compound, space group, theory, result
tetragonal Zr-Ni-Ga compound ZrNi₂Ga₂, No. 129, DFT (r2SCAN), interband imaginary permittivity ε″ at 3 eV 14; interband imaginary permittivity ε″ at 5 eV 8.2
tetragonal Mg-Rh-Au compound Mg₂RhAu₄, No. 139, DFT (r2SCAN), interband imaginary permittivity ε″ at 0.5 eV 54; interband imaginary permittivity ε″ at 0.75 eV 33; interband imaginary permittivity ε″ at 1 eV 30; interband imaginary permittivity ε″ at 1.25 eV 35; interband imaginary permittivity ε″ at 1.5 eV 30; interband imaginary permittivity ε″ at 2 eV 16